formula; symmetry; case; functional; remark; result
monoclinic Hf2TiN3; C2/m; -; AM05; -; mean density of states in a window of roughly ±0.4 eV centred on E_F 0.337 states/eV per atom
WZr7N8; P-3m1; -; PBEsol; -; mean density of states in a window of roughly ±0.4 eV centred on E_F 0.453 states/eV per atom
orthorhombic CoNi3Si8; Pmmm; -1% biaxial strain in the (001) plane; PBE; doubtful; mean density of states in a window of roughly ±0.4 eV centred on E_F 0.207 states/eV per atom
monoclinic GeSi2C3; Cm; -; rSCAN; -; mean density of states in a window of roughly ±0.4 eV centred on E_F 0.170 states/eV per atom
SnMoS4; P21/m; -1.5% biaxial strain in the (001) plane; PBE+D3(BJ); -; "mean density of states in a window of roughly ±0.4 eV centred on E_F 0.240 states/eV per atom; E_strain 5.442 meV atom⁻¹; avg. in-plane stress (+ = tension) -2.962 GPa"
orthorhombic Nb4CN3; Cmm2; -; PBE+rVV10L; -; mean density of states in a window of roughly ±0.4 eV centred on E_F 0.340 states/eV per atom
monoclinic Ti3SiSe8; C2/m; -; LDA; -; mean density of states in a window of roughly ±0.4 eV centred on E_F 0.371 states/eV per atom
trigonal Cu2SSe; P3m1; -; PBE; -; mean density of states in a window of roughly ±0.4 eV centred on E_F 0.340 states/eV per atom
orthorhombic TiMoN; F222; -; r2SCAN; -; "mean density of states in a window of roughly ±0.4 eV centred on E_F 0.539 states/eV per atom; energy per atom referenced to the Imma atomic arrangement 9.335 meV atom⁻¹"
monoclinic TaSnPt2Te8; P2/m; +1.5% biaxial strain in the (001) plane; vdW-DF-cx; -; mean density of states in a window of roughly ±0.4 eV centred on E_F 0.557 states/eV per atom
orthorhombic InAg3O2; Cmce; -1.5% biaxial strain in the (100) plane, other dimensions held; PBE+D3(BJ); -; mean density of states in a window of roughly ±0.4 eV centred on E_F 0.133 states/eV per atom
tetragonal W2GeSi3; I4_1md; +1% uniaxial strain along [001]; r2SCAN+rVV10; -; mean density of states in a window of roughly ±0.4 eV centred on E_F 0.131 states/eV per atom
monoclinic SnIn; C2/m; -; PBE; doubtful: the k-mesh, or the interpolation on it, may be too coarse; mean density of states in a window of roughly ±0.4 eV centred on E_F 0.480 states/eV per atom
hexagonal WMo2N3; P-6m2; -3% uniaxial strain along [0001], other dimensions held; LDA; -; mean density of states in a window of roughly ±0.4 eV centred on E_F 0.420 states/eV per atom
orthorhombic Ti3NbSi8; C222; -; optB86b-vdW; -; mean density of states in a window of roughly ±0.4 eV centred on E_F 0.293 states/eV per atom
tetragonal WAl2; I4_1/amd; at 4 GPa; WC; -; mean density of states in a window of roughly ±0.4 eV centred on E_F 0.706 states/eV per atom
tetragonal Ba2Ti2Fe2As4O; I4/mmm; +3.6% biaxial strain in the (001) plane, other dimensions held; rSCAN; doubtful; mean density of states in a window of roughly ±0.4 eV centred on E_F 0.674 states/eV per atom
hexagonal Fe3TlTe3; P6_3/m; +2% uniaxial strain along [0001], other dimensions held; PBEsol; -; "mean density of states in a window of roughly ±0.4 eV centred on E_F 0.651 states/eV per atom; electron spin polarization in an energy window around E_F 35.61 %; maximum local spin moment 2.082 Bohr magnetons; E_strain 2.419 meV atom⁻¹; applied uniaxial stress (σ > 0 for tension) 1.891 GPa"
CaTi2O4; Cmcm; +1.6% uniaxial strain along [010], other dimensions held; PBEsol+U; -; mean density of states in a window of roughly ±0.4 eV centred on E_F 0.382 states/eV per atom
hexagonal Ta6AlSiC4; P-6m2; -; PBEsol+SOC; -; mean density of states in a window of roughly ±0.4 eV centred on E_F 0.327 states/eV per atom
hexagonal CeH3O3; P6_3/m; -; PBE; doubtful; "mean density of states in a window of roughly ±0.4 eV centred on E_F 0.590 states/eV per atom; electron spin polarization in an energy window around E_F 97.41 %"
Zr3Cu2Zn; Fd-3m; at 6 GPa; LDA; -; mean density of states in a window of roughly ±0.4 eV centred on E_F 0.947 states/eV per atom
Cu2CoSiS4; I-42m; at 2.5 GPa; PBEsol; -; "mean density of states in a window of roughly ±0.4 eV centred on E_F 0.412 states/eV per atom; maximum local spin moment 1.872 Bohr magnetons"
monoclinic Sn2Cu5Te7; C2; -2% uniaxial strain along [001]; LDA; -; mean density of states in a window of roughly ±0.4 eV centred on E_F 0.272 states/eV per atom